Simulation summary

crystal  system  method  remark  molecular adsorption energy (negative if bound) [eV]
amorphous SiO2 with 4.1 OH per nm²  HfCl4 adsorbed on a full inhibitor layer of pivalic acid (bound by tBuCOOH + OH* → C5H9O2* + H2O; 2.8 per nm²), 1.45 nm² cell  rev-vdW-DF2//r²SCAN+rVV10  not checked against measurements; one patch of a glass that a learned potential made; the slab has a lower form  -0.79
pristine Cu(111)  trichloro(cyclopentadienyl)hafnium adsorbed on a full inhibitor layer of butanethiol (bound by BuSH → C4H9S* + ½ H2; 6.1 per nm²), less one molecule per cell,, A = 1.48 nm² per cell  r²SCAN+rVV10  not checked against measurements  -0.58